DFT results

* KrF$_{3}$ in P2$_{1}$/c, monoclinic, at 1 GPa: r2SCAN+D3(BJ) volume 15 Å³ per atom
* Ni$_{2}$WTaHf$_{2}$Si$_{6}$ in Cm, monoclinic: r2SCAN (remark: doubtful: the average over energy may be far from the value at the Fermi level itself, and can even change the other way) density of states within about 0.4 eV of the Fermi level 0.444 states/eV per atom
* Ni$_{7}$Rh in Fm$\bar{3}$m, cubic: PBEsol lowest optical phonon at the zone centre (negative if imaginary) 126.6 cm⁻¹
* semseyite (Pb$_{9}$Sb$_{8}$S$_{21}$), +3.38% shear strain between [100] and [010]: HSE06 theoretical band gap 2.2 eV [measured: unstrained Pb9Sb8S21 (semseyite, C2/c): band gap 1.5 eV]